DFT results

We ran transition-state theory on optB88-vdW//r2SCAN+rVV10 on the reaction O-H* + MoCl5 → O-MoCl4* + HCl at a full inhibitor layer of ethanol (bound by EtOH + OH* → C2H5O* + H2O; 3.4 per nm²), less one molecule per cell, on amorphous WO3 with an OH density of 4.1 nm⁻², as a model of native W oxide (1.46 nm² slab cell, gas phase at 10 Pa) (remark: not checked against measurements; a lower path may exist; from a constrained structure, not a true saddle; one patch of a glass that a learned potential made; the products lie above the transition state; with estimated vibrations) and found that its log10 of the net rate per site in s⁻¹ at 250 °C, ignoring competing reactions is -2.4, its log10 of the net rate per site in s⁻¹ at 400 °C, ignoring competing reactions is -1.4 and its log10 of the net rate per site in s⁻¹ at 550 °C, ignoring competing reactions is -0.8.
When the reaction C4H10O3P* + H2O → BuPO3H2 + OH* at a full inhibitor layer of butylphosphonic acid (bound by BuPO3H2 + OH* → PC4H10O3* + H2O; 5.4 per nm²) on OH-terminated amorphous Al2O3 (7.2 OH nm⁻²) (1.11 nm² slab cell, gas phase at 10 Pa) is calculated with transition-state theory on HSE06-D3(BJ)//r2SCAN+rVV10 (remark: r2SCAN+rVV10 missed its lab check on layers' densities and losses; an upper limit; one patch of a glass that a learned potential made; other bonds change too; the loss may only thin the layer; the reference surface relaxed to a lower form; the slab has a lower form), the log10 of the net rate per site in s⁻¹ at 150 °C, ignoring competing reactions is -9.9, the log10 of the net rate per site in s⁻¹ at 250 °C, ignoring competing reactions is -7.0, the log10 of the net rate per site in s⁻¹ at 350 °C, ignoring competing reactions is -5.8 and the log10 of the net rate per site in s⁻¹ at 450 °C, ignoring competing reactions is -5.0.
When the reaction RuCp2 → Ru(C5H5)* + C5H5* (opening one of the surface's Si-O bonds; RuCp2 = bis(cyclopentadienyl)ruthenium) on a-SiO2 substrate with 4.1 Si-CH3 sites per square nanometre (1.45 nm² slab cell, gas phase at 10 Pa) is calculated with transition-state theory on ωB97M-V//r2SCAN+rVV10 (remark: r2SCAN+rVV10 missed its lab check on sticking probabilities; may include the release of crowding strain; one patch of a glass that a learned potential made; the product can fall back, so it assumes a further step that takes 1 s; the saddle may be that of another motion; the slab may have a lower form), the log10 of the net rate per site in s⁻¹ at 150 °C, ignoring competing reactions is -58.0, the log10 of the net rate per site in s⁻¹ at 250 °C, ignoring competing reactions is -49.4, the log10 of the net rate per site in s⁻¹ at 350 °C, ignoring competing reactions is -43.5 and the log10 of the net rate per site in s⁻¹ at 450 °C, ignoring competing reactions is -39.2.
We ran transition-state theory on r2SCAN+rVV10 on the reaction Ru(EtCp)2 → C14H17Ru* + H* (by C-H scission; Ru(EtCp)2 = bis(ethylcyclopentadienyl)ruthenium) at a full inhibitor layer of 1,2-ethanedithiol (bound by ethanedithiol → C2H5S2* + ½ H2; 6.1 per nm²) on clean (111) facet of Cu (1.48 nm² slab cell, gas phase at 10 Pa) (remark: not checked against measurements; a surface atom is drawn up, over an unknown barrier; from a constrained structure, not a true saddle; the final products' energy is unknown; with estimated vibrations) and found that its log10 of the net rate per site in s⁻¹ at 150 °C, ignoring competing reactions is -25.9, its log10 of the net rate per site in s⁻¹ at 250 °C, ignoring competing reactions is -21.0 and its log10 of the net rate per site in s⁻¹ at 350 °C, ignoring competing reactions is -17.7.
We ran transition-state theory on ωB97M-V//r2SCAN+rVV10 on the reaction C2H5O* + H2 → EtOH + H* at a full inhibitor layer of ethanol (bound by EtOH + OH* → C2H5O* + H2O; 4.5 per nm²) on hydroxylated monoclinic ZrO2(-111), with 4.5 bridging OH per nm² (1.33 nm² cell, gas at 10 Pa) (remark: r2SCAN+rVV10 missed its lab check on layers' densities and losses) and found that its log10 of the net rate per site in s⁻¹ at 150 °C, ignoring competing reactions is -17.9, its log10 of the net rate per site in s⁻¹ at 250 °C, ignoring competing reactions is -13.1, its log10 of the net rate per site in s⁻¹ at 350 °C, ignoring competing reactions is -10.0 and its log10 of the net rate per site in s⁻¹ at 450 °C, ignoring competing reactions is -7.9.
We ran transition-state theory on optB88-vdW//r2SCAN+rVV10 on the reaction MoF6 → MoF5* + F* on clean (111) facet of Rh (0.99 nm² slab cell, gas phase at 10 Pa) (remark: r2SCAN+rVV10 missed its lab check on sticking probabilities; its electronic state is in doubt; r2SCAN+rVV10's magnetism here may be an artefact; the product can fall back, so it assumes a further step that takes 1 s) and found that its log10 of the net rate per site in s⁻¹ at 150 °C, ignoring competing reactions is -4.9, its log10 of the net rate per site in s⁻¹ at 250 °C, ignoring competing reactions is -5.9, its log10 of the net rate per site in s⁻¹ at 350 °C, ignoring competing reactions is -6.9 and its log10 of the net rate per site in s⁻¹ at 450 °C, ignoring competing reactions is -7.6.
We ran transition-state theory on r2SCAN+rVV10 on the reaction AlCl3 → AlCl* + Cl* + Cl* at a full inhibitor layer of (dimethylamino)trimethylsilane (bound by SiMe3(NMe2) → SiC5H14N* + ½ H2; 2.0 per nm²), less one molecule per cell, on bare Mo(110) (1.54 nm² cell, gas at 10 Pa) (remark: not checked against measurements; an upper limit; with estimated vibrations) and found that its log10 of the net rate per site in s⁻¹ at 150 °C, ignoring competing reactions is 4.3, its log10 of the net rate per site in s⁻¹ at 250 °C, ignoring competing reactions is 4.3 and its log10 of the net rate per site in s⁻¹ at 350 °C, ignoring competing reactions is 4.3.
We ran transition-state theory on r2SCAN+rVV10 on the reaction [C4H9S]* + HfCl4 → Cl* + [C4H9S]HfCl3 at a full inhibitor layer of butanethiol (bound by BuSH → C4H9S* + H*; 3.6 per nm²), less one molecule per cell, on bare CoSi2(111), ending in a Si-Co-Si trilayer (1.10 nm² cell, gas at 10 Pa) (remark: not checked against measurements; with estimated vibrations) and found that its log10 of the net rate per site in s⁻¹ at 150 °C, ignoring competing reactions is -8.1, its log10 of the net rate per site in s⁻¹ at 250 °C, ignoring competing reactions is -5.5 and its log10 of the net rate per site in s⁻¹ at 350 °C, ignoring competing reactions is -3.7.